{"compound": "Ga2TaNbO8", "space_group": "Cm", "method": "HSE06 hybrid DFT", "remark": "doubtful: it includes the strain energy of another functional's geometry", "enthalpy of mixing ΔH_mix from the C2/m end members GaNbO4 and GaTaO4 [meV atom⁻¹]": 0.241}